compound & space group & theory & K0 [GPa] & experimental value \\
\hline
LiThCu4 & F-43m & r2SCAN & 102 & - \\
clinopyroxene MgGeO3 & C2/c & r2SCAN+rVV10 & 133 & bulk modulus 131 GPa (high-clinoenstatite, elastic wave velocity) \\